Within r²SCAN, NaPdF6 (R-3) is found to have an energy to give off F2 of 0.28 eV per molecule and a mass that the first step gives off as F2 of 7.8 %.
Within r²SCAN, CaAuF5 (P-1) is found to have an energy to give off F2 of 3.30 eV per molecule and a mass that the first step gives off as F2 of 17.2 %.